DFT results

r²SCAN (CP2K, on a learned potential's structure) run on (10-11) GB in Ru with S substituting for Ru at the site of large Voronoi volume finished: area-specific resistance = 0.6311 fΩ m²